LAK predicts that AlB2N3 in Imm2 (+2% biaxial strain in the (010) plane) has a calculated bandgap energy of 4.27 eV.

DFT-PBEsol gives Bi2GeO5 in Cmc21 (+1% biaxial strain in the (001) plane) a frequency of the lowest Γ-point optical mode (negative values denote imaginary frequencies) of 55.88 cm⁻¹, a mean clamped-ion dielectric constant of 5.406 and a n_avg (long-wavelength limit, mean over directions) of 2.325.

PET-OMat-S (machine-learned potential) predicts that Ti3Ga2 in R-3m has a B0 of 114 GPa.

DFT-HSE06 gives Na2PbCdCl6 in R3 (+1% uniaxial strain along [1-100]) a calculated minimum direct band gap of 4.805 eV.

DD-PBE0+SOC predicts that Ba2LaTaO6 in P2_1/c has a calculated minimum direct band gap of 5.779 eV.

DFT-HSE06 predicts that Sc2PBi in P63/mmc (at 2 GPa) has a frequency of the lowest Γ-point optical mode (negative values denote imaginary frequencies) of 62.05 cm⁻¹.

DFT-PBEsol predicts that Ti2NiAu in P4mm ((100) plane strained biaxially by -1.2%) has a frequency of the lowest Γ-point optical mode (negative values denote imaginary frequencies) of 130.3 cm⁻¹.

HSE12 gives HgIn2TeSe3 in Cm a vL (polycrystal) of 3.004 km/s, a vt (polycrystal) of 1.663 km/s and a ΘD (elastic) of 175.4 K.

DFT-PBEsol gives Si6GeCSn4 in C2 (+1.2% biaxial strain in the (001) plane) a frequency of the lowest Γ-point optical mode (negative values denote imaginary frequencies) of 61.79 cm⁻¹.

BEEF-vdW gives CdHg3O4 in Pm (+2% equibiaxial strain in (010), other strain components zero) an elastic strain energy of 4.836 meV/atom and an average in-plane normal stress (+ tensile, − compressive) of 2.306 GPa.

PBEsol+D3 predicts that RbK2AgO2 in I4/mmm (remark: doubtful) has an effective mass of electrons of 0.91 m0.

MS2 gives K2Rb2SSe in P4mm a calculated minimum direct band gap of 2.267 eV.

DFT-PBEsol predicts that Ti3Ge in Pm-3m has a ΔEf of -0.45 eV atom⁻¹.

DFT-HSE06 gives CsEuS2 in P6_3/mmc (remark: doubtful) a calculated bandgap energy of 1.18 eV.

DFT-PBEsol gives In4PAsSb2 in P3m1 an elastic constant C44 of 18.74 GPa, a ν (Hill average) of 0.307, a Vickers hardness HV from an empirical formula of 3.305 GPa, a vL (polycrystal) of 3.786 km/s, a vt (polycrystal) of 1.997 km/s and a ΘD (elastic) of 212.6 K.

PET-MAD-S 1.6 (machine-learned potential) predicts that Ba2AuN in R-3m has a frequency of the lowest Γ-point optical mode (negative values denote imaginary frequencies) of 50.69 cm⁻¹.